Computed values

crystal	space group	system	method	remark	result
Cs2ScCoBr6	P-3m1	(10-10) surface, 19.7 Å film	HSE06 hybrid DFT	-	VBM depth below vacuum 4.15 eV
LuScO3	Pnma	(100) surface, 11.3 Å film	HSE06 hybrid DFT	-	VBM depth below vacuum 6.81 eV
rhombohedral CsLiTlBi	R3m, #160	-	PET-MAD-S 1.6 (machine-learned potential)	-	elastic constant C44 10.21 GPa; Poisson's ratio (Voigt–Reuss–Hill average) 0.260; polycrystalline longitudinal sound velocity 2.243 km s⁻¹; isotropic aggregate VS 1.277 km s⁻¹; Debye temperature derived from elastic moduli 126.4 K
sulvanite (Cu₃VS₄)	-	-	AM05	-	ΔHf -0.58 eV per atom
rhombohedral Mg₄SeTe₃	R3m, #160	Bi_Se, 1 of 4 replaced	MACE-MPA-0 (machine-learned potential)	-	substitutional energy 2.48 eV
Mn2CoNi	C2/m	-	MEAM (force field)	-	isotropic aggregate VS 2.680 km s⁻¹; Debye temperature derived from elastic moduli 396.0 K
monoclinic calcium metavanadate (CaV₂O₆)	C2/m, #12	Cr_V, 8.33% Cr doping	TASK	-	total magnetization of the cell 1 μB; largest single-site spin moment (m_max) 1.152 μB
cubic perovskite strontium stannate	-	-	rigid-ion Morse (force field)	-	isotropic shear modulus μ (Hill approximation) 92.97 GPa; VRH-averaged elastic modulus E 232.5 GPa; elastic constant C11 288.4 GPa; elastic constant C12 88.64 GPa; elastic constant C44 88.63 GPa; Poisson's ratio (Voigt–Reuss–Hill average) 0.250
hexagonal Ti₂V₂AlN₃	P6₃/mmc, #194	-	OFR2	-	electronic DOS in a window of about ±0.4 eV centered on the Fermi energy 0.545 states/eV per atom
Ba2MgAu3Ge4	P-4m2	-	SOGGA	-	electronic DOS in a window of about ±0.4 eV centered on the Fermi energy 0.380 states/eV per atom
La2Rh4AgSb3	P-4m2	neutral La-on-Rh antisite (site 2 of 3), 30-atom cell	HISS	doubtful: the average over energy may be far from the value at the Fermi level itself, and can even change the other way	electronic DOS in a window of about ±0.4 eV centered on the Fermi energy 0.370 states/eV per atom
cubic Cs₂TaI₆ (111)	Fm3̄m, #225	6.6 Å thick	r2SCAN meta-GGA	-	mean distance to the closest neighbouring atom 3.055 Å; vertical distance between the film's topmost and bottommost nuclei 3.256 Å; smallest interatomic separation 2.801 Å